First-principles data

DFT-r2SCAN predicts that Sm2Mo4O15 (space group P-1) has a mean Sm Bader volume of 15.1 Å³, a mean Mo Bader volume of 10.5 Å³ and a mean O Bader volume of 16.3 Å³.
DFT-r2SCAN gives FeNiPt4 (space group No. 65) a saturation magnetisation μ_0M_s of 0.79 T and an electron spin polarisation at ε_F of -33 %.
DFT-HSE06 predicts that yttrium fluoride (space group No. 63) has a calculated E_g of 9.9 eV.
r2SCAN+rVV10 gives CrSnSe4 (space group No. 12) a plasma energy ħω_p of 2.00 eV, a r.m.s. Fermi speed of 2.60 ×10⁵ m/s, a product of electrical resistivity ρ and carrier mean free path λ of 33.5 ×10⁻¹⁶ Ω m², a lowest plasma frequency ω_p of 1.21 eV, an ω_p,max of 2.78 eV and a resistivity–mean free path product along the best axis of 17.3 ×10⁻¹⁶ Ω m².
DFT-r2SCAN predicts that Mg6Pd5Pt (space group Cmmm) has a σ_abs/V for a small spherical nanoparticle in water at λ = 400–700 nm of 28 μm²/μm³ and a σ_abs/V for a small spherical nanoparticle in water at λ = 700–1350 nm of 3.3 μm²/μm³.
r2SCAN+U predicts that KMn3FeO8 (space group No. 8) has an electron occupation of the 3p subshell per potassium atom of 6.0, a centroid of the occupied K 3p PDOS (E_VBM = 0) of -12.46 eV, an electron occupation of the 3d subshell per manganese atom of 4.8, a centroid of the occupied Mn 3d PDOS (E_VBM = 0) of -4.32 eV, an electron occupation of the 3d subshell per iron atom of 5.6 and a centroid of the occupied Fe 3d PDOS (E_VBM = 0) of -5.57 eV.
DFT-r2SCAN predicts that MgPtGa6 (space group C2/m) has a real part of the dielectric function at 633 nm of -14 and an imaginary permittivity ε″ at 633 nm of 30.
r2SCAN+rVV10 gives La5Bi4Te (space group No. 71) a total DOS at the Fermi energy calculated with SOC of 0.31 per eV per atom.
DFT-HSE06 gives K4OsO5 (space group No. 5) a largest sphere-integrated Os moment magnitude of 0.78 μ_B and a largest sphere-integrated O moment magnitude of 0.18 μ_B.
DFT-r2SCAN predicts that Co2NiPd8 (space group No. 12) has a maximum ρλ over the transport axes of 15.9 ×10⁻¹⁶ Ω m² and a current spin polarization of 43 %.
DFT-r2SCAN gives indium arsenate (space group No. 63) a calculated lowest direct bandgap of 2.52 eV.
r2SCAN+rVV10 predicts that Ba5Sb3O (space group No. 140) has a shortest Ba–O bond length of 2.50 Å, a closest Sb–Sb contact distance of 3.50 Å and a shortest Ba–Sb bond length of 3.56 Å.
r2SCAN+U gives bismuth chromite (space group No. 62) a mean Bi Bader volume of 16.2 Å³, a mean Cr Bader volume of 7.5 Å³ and a mean O Bader volume of 11.5 Å³.
r2SCAN+rVV10 gives C14H13N5O2S (space group No. 2) a calculated E_g of 1.6 eV.
DFT-r2SCAN predicts that Ca2Ni2Ag (space group No. 71) has a ħω_p (intraband, unscreened) of 4.01 eV, a lowest unscreened intraband plasma energy over electric-field directions of 3.66 eV, a lowest volume plasmon energy E_p of 7.41 eV, a plasmonic quality factor −ε_1/ε_2 at 633 nm of 0.07, a solar absorptivity of the opaque material of 43 % and a visible light transmittance of a 10 nm film of 29 %.
r2SCAN+U gives molybdenum(III) oxide (space group No. 167) an effective mass of electrons in the (001) plane of 2.4 m_e and a m_e* along c of 1.6 m_e.